AlGa2Ni3 (space group P-3m1) by r²SCAN -> E_form -0.46 eV per atom
BeCoB (space group P-62m) by r²SCAN -> E_form -0.23 eV per atom
Bi4Ba3 (space group Fdd2) by r2SCAN+rVV10 -> E_form -0.97 eV per atom
Ni2ThSi2 (space group I4/mmm) by GGA-PBEsol -> E_form -0.91 eV per atom